First-principles data

formula, space group, functional, result
BaMn₃O₂₄Sr₇Ti₅, No. 8, r²SCAN+U, Bader volume averaged over Ba sites 19.5 Å3; Bader volume averaged over Sr sites 15.2 Å3; Bader volume averaged over Mn sites 6.7 Å3; Bader volume averaged over Ti sites 6.6 Å3; Bader volume averaged over O sites 12.0 Å3
GaIn₃IrSr, No. 51, DFT-r2SCAN, nearest-neighbour bond length d(Ir–In) 2.59 Å; nearest-neighbour bond length d(Ir–Ga) 2.67 Å; nearest-neighbour bond length d(Sr–Ga) 3.30 Å
CaCs₂O₇Ta₂, No. 139, DFT-r2SCAN, formation energy relative to the convex hull 28 meV/atom; cohesive energy Ec 6.19 eV atom⁻¹; ρ 6.73 g/cm^3; DFT+SOC formation energy -2.919 eV atom⁻¹
Ir₆NbTi₅, No. 71, DFT-r2SCAN, nearest-neighbour bond length d(Ti–Ir) 2.58 Å; nearest-neighbour bond length d(Ti–Nb) 2.74 Å
Ba8RhPd2In, P2/m, DFT-r2SCAN, formation energy per atom -0.3 eV atom⁻¹
LiSr2PtN2, Pmmm, DFT-r2SCAN, electronic density of states at the Fermi level N(EF) 0.15 per eV per atom
AsCNa₃NiO₇, No. 11, r²SCAN+U, total magnetic moment per atom 0.0 μB per atom
CCe₂Re₂Si₂, No. 12, DFT-r2SCAN, EFG tensor eigenvalue Vzz for C -3.64 ×10²¹ V/m²; EFG asymmetry parameter η at the C site 0.39
PtAt2Br2, Cmmm, r²SCAN+rVV10, formation energy per atom -0.2 eV atom⁻¹
BiPd₂, No. 139, DFT-r2SCAN, CIELAB lightness L* 77; CIE 1976 a* coordinate 3; CIELAB b* -1; chroma (C*ab) 3
Al₂Ga₃O₁₂Y₃ garnet, -, DFT-r2SCAN, Pugh ratio (K/G) 1.78; longitudinal speed of sound 7.68 km s⁻¹; S-wave velocity VS 4.36 km s⁻¹; mean acoustic wave velocity 4.84 km s⁻¹; characteristic Debye temperature Θ 644 K; minimum lattice thermal conductivity κ_min 1.8 W/m·K
CrCuMnSe₄, No. 74, DFT-r2SCAN, Se 4p orbital occupancy per atom 4.7; centroid of the occupied Se 4p PDOS (EF = 0) -3.32 eV